| compound | symmetry | method | result |
|---|---|---|---|
| AlB2-type CrB$_2$ | - | PBEsol | magnetic moment 0.22 μ_B/atom |
| orthorhombic PbCd$_2$SnSe$_4$ | Pmmm, #47 | LDA (VWN) | mean density of states in a window of roughly ±0.2 eV centred on E$_F$ 0.174 states/eV per atom |